SrKPS$_4$ in Pnma
functional: r²SCAN+rVV10
pressure derivative of the band gap: -71.4 meV/GPa
computed band gap volume deformation potential: 1.61 eV
computed direct-gap volume deformation potential a$_V$: 1.76 eV
bulk modulus B: 22.6 GPa

BiYCaSe$_4$ in P2/m
functional: r²SCAN+rVV10
shortest Y–Se bond length: 2.83 Å
shortest Bi–Se bond length: 2.93 Å
shortest Ca–Se bond length: 2.93 Å